First-principles data

| compound | symmetry | system | method | result |
|---|---|---|---|---|
| HfCoSi | Pnma | Bi replacing Co, on 1 of 8 sublattice sites | HSE06 | density of states within about 0.4 eV of the Fermi energy 0.319 states/eV per atom |
| Ag2CuInS4 | I-4 | - | PBEsol | lowest optical-branch frequency at the BZ center (negative for an imaginary mode) 52.47 cm-1 |
| HfZrTaTe6 | Cm | - | LDA | density of states within about 0.4 eV of the Fermi energy 0.486 states/eV per atom |
| KAgF3 | Pm-3m | - | WC | density of states within about 0.4 eV of the Fermi energy 0.266 states/eV per atom |
| Ca2Pd4ZnGe3 | P-4m2 | Ag replacing Pd (site 1 of 3), on 1 of 16 sublattice sites | HSE06 | density of states within about 0.4 eV of the Fermi energy 0.392 states/eV per atom |
| AgPdZnSi2 | C2 | - | LDA | density of states within about 0.4 eV of the Fermi energy 0.275 states/eV per atom |
| brannerite (UTi2O6) | - | Bi replacing Ti, on 1 of 8 sublattice sites | r2SCAN | total magnetization of the cell 7 Bohr magnetons; max. atomic spin moment m_s 1.619 Bohr magnetons |
| Sc2TeSe | R-3m | - | HSE06 | calculated E_g 0.00 eV |
| RuSn8 | P-62m | - | HISS | atomic volume 25.0 Å³/atom |
| Ba2CuZn | R3m | (11-20) surface, 4.5 Å film | r2SCAN | density of states within about 0.2 eV of the Fermi energy 0.881 states/eV per atom |
| LaYP2 | R-3m | - | PBEsol | density of states within about 0.4 eV of the Fermi energy 0.155 states/eV per atom |
| TiMo2GaC2 | P63/mmc | Li substituting for Ga, 1 in 8 | PBEsol | density of states within about 0.4 eV of the Fermi energy 0.407 states/eV per atom |